Calculated properties

Compound	Space group	System	Method	Remark	Result
CuCrS2 (copper chromium disulfide)	R3m, rhombohedral	-	PBE0	-	E_f -0.80 eV per atom
PbMg2Cl6	P-31m, trigonal	-	AFQMC on cohesion (with the RPA's size correction)	-	auxiliary-field QMC cohesive energy E_coh 3.505 eV per atom; fraction of the cohesive energy due to electron correlation 30 %
ZnSnSbP (110) surface	Cc, monoclinic	-	r²SCAN+rVV10	may be polar	surface energy σ 0.76 J/m²
monoclinic Li2MnO3	-	-	r²SCAN+U	-	shear modulus 91 GPa; elastic modulus (E) 221 GPa
Ac2Ge2Te	R-3m	-	r²SCAN+rVV10	-	theoretical density 7.89 g/cc; ΔE vs. competing phases -2 meV/atom; atomization energy per atom 4.87 eV per atom; density of states at the Fermi level 0.37 per eV per atom
CrBrCl2	C2/m, monoclinic	-	r²SCAN+rVV10	the magnetic order is undecided	magnetic moment per atom 0.75 μB/atom
KAg2FeV2O8	P-3	-	r²SCAN+U	-	calculated Eg (direct) 2.16 eV
Cs2CuF6	I4/mmm, tetragonal	-	r2SCAN meta-GGA	the magnetic order is undecided	magnetic moment per atom 0.11 μB/atom
Y3GaTe2	Immm, orthorhombic	-	r2SCAN meta-GGA	-	average volume per atom 28.4 Å³/atom
Nb10C7	C2/m, monoclinic	-	r2SCAN meta-GGA	-	E_f -0.61 eV per atom
SrAu2Cd5	Immm, orthorhombic	-	r2SCAN meta-GGA	-	E_f -0.37 eV per atom
pyrochlore thulium stannate	-	-	r2SCAN meta-GGA	4f moments left out	magnetic moment per atom 0.00 μB/atom
Fe2Al4O9	P-3c1, trigonal	-	HSE06 hybrid DFT	-	calculated Eg (direct) 3.99 eV; theoretical density 4.46 g/cc; ΔE vs. competing phases 40 meV/atom
AgIn3Sb2Te2	P-4m2	-	r2SCAN meta-GGA	-	average volume per atom 34.7 Å³/atom
Y3Ag (101) surface	Pnma, orthorhombic	-	r2SCAN meta-GGA	-	surface energy σ 1.16 J/m²
Ni2V4O9	Cc, monoclinic	transition: Curie	HSE06 fit to orders	-	Curie-Weiss temperature from HSE06 energy mapping -99 K
CAsON2S2F5	P2_1/c, monoclinic	-	r²SCAN+rVV10	-	magnetic moment per atom 0.00 μB/atom
KCu2VS4	Ama2, orthorhombic	-	r2SCAN meta-GGA	-	decomposition energy for release of solid S 1.05 eV per S atom; first-step mass loss due to S release 8.3 %
V8Co (12-32) surface	R-3, rhombohedral	-	r2SCAN meta-GGA	-	surface energy σ 2.79 J/m²
VCo	Pm-3m, cubic	-	r2SCAN meta-GGA	-	bulk modulus 211 GPa
In3VO6	Ia-3	-	r²SCAN+U	-	E_f -2.05 eV per atom
L12 TiCo3	Pm-3m	(221) surface	r2SCAN meta-GGA	-	electron work function 4.45 eV
Sb2O3	Fd-3m	-	r²SCAN+rVV10	-	magnetic moment per atom 0.00 μB/atom
Tc2FeSi	Fm-3m, cubic	-	r2SCAN meta-GGA	-	bulk modulus 267 GPa
(NH4)2(H3PO4)(SO4)	Pc, monoclinic	-	r²SCAN+rVV10	-	theoretical density 1.90 g/cc; ΔE vs. competing phases -2 meV/atom; atomization energy per atom 3.99 eV per atom
TiV2O7	Pa-3	-	HSE06 hybrid DFT	-	E_f -2.65 eV per atom
Ba2SrSeO6	Fm-3m, cubic	-	the RPA on formation and cohesion (on r²SCAN's orbitals)	-	E_coh (RPA) 4.61 eV per atom; ACFDT-RPA formation energy -2.39 eV per atom
Mg8Mn3O11	R-3m, rhombohedral	-	r²SCAN+U	-	largest local moment 4.24 μB; magnetic polarization J 0.00 T; FM stabilisation energy against the most favourable competing order -48 meV per magnetic atom
SnV2O6 (10-12) surface	P-31m, trigonal	-	r2SCAN meta-GGA	-	electron work function 5.70 eV
Ta6Mo5Fe (011) surface	Immm, orthorhombic	-	r2SCAN meta-GGA	-	surface energy σ 3.17 J/m²
barite-type barium beryllium fluoride	-	-	r²SCAN+rVV10	-	calculated energy gap 8.70 eV
Al2VO5	C2/c, monoclinic	-	r²SCAN+U	-	bulk modulus 233 GPa